Computed values

Ti6IrSi (space group Pm-3) by r²SCAN → magnetic moment 0.3 μB/atom
Ca3In4O9 (space group C2/m) by r²SCAN+rVV10 → magnetic moment 0.0 μB/atom
RbTaTeO6 (space group Imma) by HSE → magnetic moment 0.0 μB/atom
La2NiBi (space group Pnma) by r²SCAN+rVV10 → magnetic moment 0.0 μB/atom
Li6O2Te (space group Pmmn) by HSE → magnetic moment 0.0 μB/atom
antiferroelectric orthorhombic sodium niobate (space group Pbcm) by r²SCAN → magnetic moment 0.0 μB/atom
Zn2ScGaO5 (space group P63/mmc) by r²SCAN → magnetic moment 0.0 μB/atom
CoBeP (space group Pnma) by r²SCAN → magnetic moment 0.0 μB/atom
Sr2LaAlO5 (space group Ima2) by r²SCAN+rVV10 → magnetic moment 0.0 μB/atom
SrO3 (space group Aea2) by r²SCAN → magnetic moment 0.0 μB/atom
Sc2Fe3Al (space group R-3m) by r²SCAN → magnetic moment 0.0 μB/atom
As2SeS2 (space group P21/c) by r²SCAN+rVV10 → magnetic moment 0.0 μB/atom
NiRhSnTe (space group P21/m) by r²SCAN → magnetic moment 0.0 μB/atom
AsPSe3 (space group P21/c) by r²SCAN+D4 → magnetic moment 0.0 μB/atom
Cu2Mo3Se4 (space group P-1) by r²SCAN → magnetic moment 0.0 μB/atom
W5Mo7 (space group P2/m) by r²SCAN → magnetic moment 0.0 μB/atom
Li24Hf12AsN23 (space group P31m) by r²SCAN → magnetic moment 0.0 μB/atom
strontium nickelate (space group Pnma) by r²SCAN+rVV10 → magnetic moment 0.0 μB/atom
Zr2SiAsSeS (space group P-4m2) by r²SCAN → magnetic moment 0.0 μB/atom
TiMn2Co4Sb3 (space group P42/nmc) by r²SCAN (remark: the magnetic order is undecided) → magnetic moment 0.9 μB/atom
Ag2ZnTiS4 (space group I-4) by HSE → magnetic moment 0.0 μB/atom
Al3VO6 (space group R3) by r²SCAN → magnetic moment 0.0 μB/atom
Re2GaAlSi2 (space group Pmma) by r²SCAN → magnetic moment 0.0 μB/atom
AcSc7In8F48 (space group P-1) by r²SCAN0 → magnetic moment 0.0 μB/atom